orthorhombic C2N5Nb7 (Immm), Immm ordering, 29% unlike pairs by optPBE-vdW (remark: doubtful: it includes the strain energy of another functional's geometry) => energy relative to the Immm ordering with 48% unlike pairs 9.288 meV atom⁻¹